Calculated properties

DFT-LDA run on nisbite (nickel diantimonide), (001) slab, t_film = 5.8 Å finished: average DOS within approximately ±0.2 eV of the Fermi level = 0.542 states/eV per atom
DFT (PBEsol) run on Al2GaN2As [I-4m2, tetragonal], (100) slab, t_film = 10.1 Å finished: average DOS within approximately ±0.2 eV of the Fermi level = 0.116 states/eV per atom
DFT (PBEsol) run on RuAl2 [Fm-3m, cubic], (110) slab, t_film = 10.2 Å finished: average DOS within approximately ±0.2 eV of the Fermi level = 0.450 states/eV per atom
DFT (PBE) run on WNbSi4, (010)-cut slab, ~12 Å slab cut parallel to {001} of the tetragonal parent structure, with Ge occupying the outermost Si sites finished: average DOS within approximately ±0.2 eV of the Fermi level = 0.482 states/eV per atom
r2SCAN meta-GGA run on B20 nickel monosilicide, (001) slab, t_film = 4.5 Å finished: average DOS within approximately ±0.2 eV of the Fermi level = 0.384 states/eV per atom
RPBE run on Al4Ni3 [C2/m, monoclinic], (001) slab, t_film = 9.0 Å finished: average DOS within approximately ±0.2 eV of the Fermi level = 0.555 states/eV per atom
DFT-LDA run on WTe2 [Pmn21], sheet, 1 layer (remark: doubtful: the average over energy may be far from the value at the Fermi level itself, and can even change the other way) finished: average DOS within approximately ±0.2 eV of the Fermi level = 0.175 states/eV per atom
DFT (PBE) run on NbMoPd2Si2 [Pmn21], (100) surface, 5.6 Å film finished: average DOS within approximately ±0.2 eV of the Fermi level = 0.800 states/eV per atom
DFT (PBE) run on orthorhombic nickel germanide, (001) slab, t_film = 11.5 Å finished: average DOS within approximately ±0.2 eV of the Fermi level = 0.458 states/eV per atom
DFT (PBE) run on rock salt zirconium mononitride, (001) slab, t_film = 9.2 Å finished: average DOS within approximately ±0.2 eV of the Fermi level = 0.470 states/eV per atom
PBE+D3(BJ) run on Zr2HfSe5Te [Cm, monoclinic], two-dimensional (2D) nanosheet, 1-layer-thick film (remark: doubtful: the average over energy may be far from the value at the Fermi level itself, and can even change the other way) finished: average DOS within approximately ±0.2 eV of the Fermi level = 0.132 states/eV per atom
DFT-LDA run on Sn8AuNi [C222, orthorhombic] finished: average DOS within approximately ±0.2 eV of the Fermi level = 0.425 states/eV per atom
optB88-vdW run on tungsten phosphide, (11-20)-cut slab, roughly 10 angstroms thick finished: average DOS within approximately ±0.2 eV of the Fermi level = 0.738 states/eV per atom
r2SCAN meta-GGA run on In4Ni [Ccce, orthorhombic] finished: average DOS within approximately ±0.2 eV of the Fermi level = 0.474 states/eV per atom
r2SCAN meta-GGA run on C16 Zr2Ni [I4/mcm] finished: average DOS within approximately ±0.2 eV of the Fermi level = 0.960 states/eV per atom
revPBE+D3(BJ) run on B1 cadmium(II) oxide, (001) slab, t_film = 20.9 Å finished: average DOS within approximately ±0.2 eV of the Fermi level = 0.037 states/eV per atom
r2SCAN meta-GGA run on petříčekite (copper diselenide), (100) slab, t_film = 5.1 Å finished: average DOS within approximately ±0.2 eV of the Fermi level = 0.600 states/eV per atom
DFT-LDA run on fcc copper, (110) slab, t_film = 8.8 Å (remark: doubtful) finished: average DOS within approximately ±0.2 eV of the Fermi level = 0.267 states/eV per atom
DFT (PBE) run on GeSi4C [Imm2], (010) surface, 5.4 Å film finished: average DOS within approximately ±0.2 eV of the Fermi level = 0.461 states/eV per atom
PBE+D3(BJ) run on SnTiSe4 [P2/m, monoclinic], two-dimensional (2D) nanosheet, 1-layer-thick film finished: average DOS within approximately ±0.2 eV of the Fermi level = 0.213 states/eV per atom
PBE+SOC run on FeB-type HfSi [Pnma], (001) surface, 5.2 Å film finished: average DOS within approximately ±0.2 eV of the Fermi level = 0.904 states/eV per atom
DFT-LDA run on TiZrC [R3m, rhombohedral], (11-20) slab, t_film = 8.0 Å finished: average DOS within approximately ±0.2 eV of the Fermi level = 0.955 states/eV per atom
DFT-LDA run on 2H-tantalum(IV) sulfide finished: average DOS within approximately ±0.2 eV of the Fermi level = 0.753 states/eV per atom
DFT (PBEsol) run on Nb2SnS [Imm2], (010) surface, 7.1 Å film finished: average DOS within approximately ±0.2 eV of the Fermi level = 0.986 states/eV per atom
DFT (PBE) run on Pd2BC2 [I4/mmm, tetragonal], (110) slab, t_film = 4.1 Å finished: average DOS within approximately ±0.2 eV of the Fermi level = 0.501 states/eV per atom
r2SCAN meta-GGA run on IrTiSi2 [P21/m, monoclinic] finished: average DOS within approximately ±0.2 eV of the Fermi level = 0.478 states/eV per atom
DFT-LDA run on PdPtS4 [P2/m, monoclinic] finished: average DOS within approximately ±0.2 eV of the Fermi level = 0.241 states/eV per atom
rev-vdW-DF2 run on RhRu [C2/m, monoclinic], (001) slab, t_film = 16.5 Å finished: average DOS within approximately ±0.2 eV of the Fermi level = 1.281 states/eV per atom
DFT (PBEsol) run on ordered Sn0.5Ge0.25Si0.25 [Cm, monoclinic], (010) slab, t_film = 5.5 Å (remark: doubtful) finished: average DOS within approximately ±0.2 eV of the Fermi level = 0.486 states/eV per atom
DFT (PBE) run on Ni3Fe2 [Immm, orthorhombic], (001) slab, t_film = 12.7 Å finished: average DOS within approximately ±0.2 eV of the Fermi level = 0.973 states/eV per atom, DOS spin polarization near E_F = -69.45 %, largest on-site spin moment = 2.793 μB
DFT-LDA run on B11 AgZr, (100) slab, t_film = 6.9 Å finished: average DOS within approximately ±0.2 eV of the Fermi level = 0.941 states/eV per atom
revPBE+D3(BJ) run on hcp Al [P63/mmc], (10-10) surface, 7.4 Å film (remark: doubtful) finished: average DOS within approximately ±0.2 eV of the Fermi level = 0.454 states/eV per atom